Computed values

crystal  space group  method  calculated band gap [eV]
molybdenum dibromide dioxide  Cc, monoclinic  HSE06  2.19
Ca6SnSbO2  Fm-3m  r²SCAN  0.00
AlCaSiH  P3m1, trigonal  HSE06  0.86
Hf2N2Po  Immm, orthorhombic  r²SCAN+rVV10  0.46